monoclinic ZrO2, vanadium substituting for zirconium, charge -2, spin 3/2, about C1 symmetry, nucleus: Zr with 7 O at 2.03 to 2.28 Å, 3.14 Å from the atom with the most spin
functional: r2SCAN on HSE06 geometries
remark: hardly checked against measurements for such a metal; the isotropic part lacks core polarization; in a test radical the isotropic part was over 25% off the all-electron value
Zr-91 spin-dipolar hyperfine constant A_dip (A∥ = A_iso + 2A_dip): -0.17 MHz